crystal; space group; case; functional; remark; result; lab value
sodium bisulfide(11-20) slab; R3m; 19.9 Å thin film; r2SCAN+D4; -; electron affinity χ 1.76 eV; -
H2HgNCl; Pmma; sheet, 2 layers thick; rVV10; -; VBM depth below vacuum 7.82 eV; -
PbCoIrO6; P312; neutral O_i center, 27-site supercell; DFT (r2SCAN); -; "average DOS within approximately ±0.4 eV of the Fermi level 0.405 states/eV per atom; spin polarization near the Fermi level -0.62 %; largest atomic spin magnetic moment 0.898 Bohr magnetons"; -
Ag2RaSiSe4(001) slab; I222; 12.5 Å thin film; DFT (r2SCAN); -; "average nearest-neighbor distance 2.503 Å; film thickness measured between the outermost atomic centers 11.15 Å; shortest interatomic distance d_min 2.281 Å"; -
Pd2UGe2(100) slab; I4/mmm; 6.1 Å thin film; DFT-PBEsol; not the ground state; specific surface energy 1.66 J/m2; -
Sn6GeSi9; Cm; neutral Sn vacancy (site 1 of 6), 48-atom cell, from the pure elements; DFT (r2SCAN); doubtful: a label or description may not fit the structure that was computed; formation energy 2.53 eV; -
Sn2ZrS2Se4; Cm; sheet, 1 monolayer; PET-MAD-S 1.6+D3(BJ) (machine-learned potential); -; E_form -0.78 eV per atom; -
AgAuAl2O4; P-6m2; Cd substituting for Al, 1 in 8; DFT-PBEsol; doubtful; "net spin magnetisation per cell 0.289 Bohr magnetons; largest atomic spin magnetic moment 0.042 Bohr magnetons"; -
PtCoW; Imm2; -; DFT (LDA); -; average DOS within approximately ±0.4 eV of the Fermi level 0.904 states/eV per atom; -
Pd8BaP2(001) slab; C2/m; 22.5 Å thin film; DFT (r2SCAN); -; specific surface energy 1.22 J/m2; -
Hf3Zr4N7; R3; neutral Zr vacancy (site 2 of 2), 28-atom cell, from the pure elements; hybrid DFT (HSE06); doubtful: it includes the strain energy of another functional's geometry; formation energy 2.07 eV; -
Sn8Ge2S9Se; P1; neutral Sn-on-Ge antisite (next to 5 S and 1 Se), 40-atom cell; DFT-PBEsol; -; "average displacement of first-nearest-neighbor atoms away from the defect site 0.094 Å; largest atomic shift in the host crystal 0.160 Å"; -
AgNa4Cl5(11-20) slab; R-3m; 7.9 Å thin film; BLYP; -; electron affinity χ 2.02 eV; -
CuPt2Fe; Pmmm; Ru_Fe center, 1 in every 8 substituted; GAM; -; "average DOS within approximately ±0.4 eV of the Fermi level 0.805 states/eV per atom; spin polarization near the Fermi level -2.78 %; net spin magnetisation per cell 1.577 Bohr magnetons; largest atomic spin magnetic moment 3.347 Bohr magnetons"; -
Ir2VTiY; F222; -; hybrid DFT (HSE06); -; V/N 18.3 Å³/atom; -
ZrO2; Pca21; (110) surface, 3.6 Å film; SevenNet-0 (machine-learned potential); -; specific surface energy 0.97 J/m2; ZrO2 (monoclinic, P21/c): mean surface energy = 3.4 J/m² (surface enthalpy, anhydrous surface, averaged over facets, calorimetry on nanoparticles)
AuAg5In2; Pbam; Cd substituting for Ag (site 3 of 3), 1 in 20; hybrid DFT (HSE06); -; average DOS within approximately ±0.4 eV of the Fermi level 0.246 states/eV per atom; -
MoVS4; -; As substituting for S (next to 2 Mo and 1 V) in a sheet, 1 in 24; hybrid DFT (HSE06); -; average DOS within approximately ±0.4 eV of the Fermi level 0.254 states/eV per atom; -
manganese gallium oxide; I-4; Fe_Mn center, 1 in every 5 substituted; DFT (r2SCAN); -; "net spin magnetisation per cell 24.07 Bohr magnetons; largest atomic spin magnetic moment 4.240 Bohr magnetons"; -
Nb2TiGe2; P4/mbm; -; DFT-PBEsol; -; "optical reflectivity at a wavelength of 589 nm 51.21 %; n(589 nm) 3.209; n(193 nm) 2.016; Im(ñ) at 193 nm 2.651"; -
Cu3Ni2Co3; R3m; Fe_Co center (next to 9 Co and 3 Ni), x_Fe = 8.33%; DFT (r2SCAN); -; "unit-cell parameter a 2.479 Å; unit-cell edge length c 49.54 Å; mean dopant-site bond length (CN = 12) 2.475 Å; relative change in volume per atom 0.394 %"; -
AuYO; P4/nmm; Ta_Y center, 1 in every 8 substituted; PET-MAD-S 1.6 (machine-learned potential); -; energy of substitution 3.45 eV; -
SnGe(10-10) slab; P63mc; 7.5 Å layer with hydrogen surface passivation; hybrid DFT (HSE06); -; electron affinity χ 3.54 eV; -
Ti6Ga2P; P-62m; Hf substituting for Ti (12-fold site), 1 in 18; DFT-PBEsol; -; energy of substitution 0.45 eV; -